| Compound | Symmetry | System | Method | Remark | Result |
|---|---|---|---|---|---|
| wurtzite ZnO | - | substitutional Ru on the Zn site (RuZn), direction-averaged, q = +2, n$_{def}$ = 1e20 cm⁻³, carrier-phonon scattering not included | r²SCAN + T-matrix and Boltzmann transport | this method missed its lab check on dopants that give free carriers; the defect's scattering is probably a little low | LTC at 300 K with the defect modelled solely by changes in interatomic force constants 27.3 W m⁻¹ K⁻¹ |
| a shorted capacitor of wurtzite Al0.67Sc0.33N (0001) on Pt(111) and under W(110) | - | 8 cation planes thick, ordered alloy with zigzag chains of the rarer cation, fcc Pt and bcc W strained to fit the film, abrupt single-domain model, polarized away from the top interface, at the interface that the polarization points away from | r²SCAN+rVV10 | not checked against measurements; an electrode reconstructed | N$_{contacts}$/A for N(film)–W(electrode) 18.1 per nm²; min. contact length (film N to electrode W) 2.05 angstrom; average N–W contact length (N in the film, W in the electrode) 2.30 angstrom; N$_{contacts}$/A for Al(film)–W(electrode) 18.1 per nm²; min. contact length (film Al to electrode W) 2.68 angstrom; average Al–W contact length (Al in the film, W in the electrode) 3.05 angstrom |
| (110) GaAs capped with HfO$_{2}$ | - | As atom (bonded to 3 Ga at 2.44 to 2.48 Å; 0.0 Å from the defect's centre; 1.1 Å into the GaAs from the interface) at an As dangling bond (backed by three Ga) (charge 0; spin moment 1 μB; 1.1 Å into the GaAs from the interface) in a stack | HSE06 hybrid DFT | one small model of the interface | q$_{IAO}$(As) in the ground state -0.04 e |
| initially clean ZrN(100) after adsorption of 9.5 I atoms per nm² | - | 0.84 nm² surface cell | r²SCAN+rVV10 | - | WF 4.63 eV; change in work function from the unmodified surface 2.35 eV |
| EI fragmentation FeH(CO)$_{3}$ + e⁻ → [CO]⁺ + FeH(CO)$_{2}$ + 2e⁻ (gas phase) | - | - | CCSD(T)//ωB97X-D3(BJ) | not checked against measurements; some of this molecule's thresholds have a large triples correction; a ground state's spin is unsure | thermochemical reaction threshold ΔE(0 K) 15.86 eV |
| wurtzite GaN | P6$_{3}$mc | B–Sn complex (BGa–SnGa), charge +1, C1 symmetry, local vibrational mode: the 5th highest of 7, in a phonon gap | r2SCAN meta-GGA | its lab check passed, but had no case like this | change in harmonic wavenumber when the defect's boron-11 atom is replaced by boron-10 4.6 cm^-1 |
| amorphous In-Ga-O with In:Ga = 1:5 | - | Ga atom (bonded to 4 O at 1.82 to 1.93 Å), quenched structure 8, no defects | r2SCAN meta-GGA | such values missed their lab check; a learned potential made the glass | quadrupole interaction constant C_Q of the ⁷¹Ga nucleus 33.9 MHz; asymmetry parameter η of the electric field gradient tensor 0.46 |
| amorphous In-Zn-O with In:Zn = 1:2 | - | O atom (bonded to 2 In and 2 Zn; 2.99 Å from the defect) at an O vacancy with one H 2.5 Å away (charge -1; as H on metal; the missing O was bonded to 1 In and 3 Zn; the metals nearest to the vacant site are In at 1.6 Å, Zn at 1.8 Å, Zn at 1.8 Å, Zn at 2.1 Å and In at 3.4 Å) | LAK on r²SCAN geometries | such values missed their lab check; a learned potential made the glass; it may ionize in a larger cell; metals trap two of the electrons, and in HSE06 such forms are almost never as stable as charge +1 | ¹⁷O quadrupolar coupling constant C_Q -2.77 MHz |
| a single Mg adatom on Pt(100) | - | - | DFT (PBEsol) | the same calculation in r2SCAN+rVV10 missed its lab check on metal adatoms | adatom adsorption energy, E$_{ads}$ = E(slab+atom) − E(slab) − E(atom) -3.940 eV |
| breakdown of Ni(CH$_{3}$)Cl already adsorbed on nickel (111) into NiCl* and CH$_{3}$* | - | - | r²SCAN+rVV10//rev-vdW-DF2 | this method puts whole depositions too far uphill | ΔE$_{rxn}$ (species adsorbed separately) 0.05 eV |
| interstitial H atom near the interface of an Al$_{2}$O$_{3}$ layer on Ge(001) | - | 0.0 Å into the amorphous Al2O3 from interface 2, the lower (001) face of Ge against Al2O3, bonded to 1 O at charge +1, bonded to 1 Ge at charge -1, Fermi level at the VBM of Ge, against H2 molecules | HSE06 hybrid DFT | one site in one model; its depth differs with its charge; not checked against measurements | E^f (q = -1) 0.93 eV |
| intergranular bismuth diffusion along the Σ3(111)[1$\bar{1}$0] symmetrical tilt boundary in fcc copper | - | - | RPBE | the same calculation in r2SCAN missed its lab check | activation energy Q for diffusion parallel to [1$\bar{1}$0], incl. any defect formation 1.21 eV; activation energy Q for diffusion parallel to [11$\bar{2}$], incl. any defect formation 1.21 eV; change in diffusion activation energy from bulk to boundary (direction of lowest activation energy) -0.05 eV; lowest grain-boundary diffusion activation energy relative to bulk, including the segregation energy -0.02 eV |